Simulation summary

hydroxylated α-cristobalite SiO2(101) (single silanols, 4.9 OH/nm²), reaction O-H* + SiH3Me → O-SiH2Me* + H2 (first ligand exchange), 1.63 nm² supercell by rev-vdW-DF2//r²SCAN+rVV10 (remark: r2SCAN+rVV10 missed its lab check on barriers) → intrinsic activation energy (adsorbed state to transition state) 1.59 eV, saddle-point energy relative to the reactant asymptote 1.29 eV, activation barrier for the reverse reaction, starting from the adsorbed products 2.24 eV, overall ΔE‡ including the desorption step (greatest rise from any state to any that follows it) 1.59 eV